DFT results

r2SCAN run on ScAl2CON(10-11) slab (space group P6_3mc) (remark: may be polar) finished: specific surface energy = 2.43 J m-2
r2SCAN run on MgRu2Si (space group Fm-3m) finished: ρ_calc = 8.03 g/cm³, E_compound − E_competing phases = 70 meV/atom, E_coh = 5.10 eV per atom, DOS(EF) = 0.80 per eV per atom
r2SCAN run on TiSn5O12 (space group Cmmm) finished: bulk modulus B0 = 212 GPa
evGW0 from r2SCAN run on K2Na2OBr2 (space group I4/mmm) finished: minimum direct band gap (evGW0) = 4.59 eV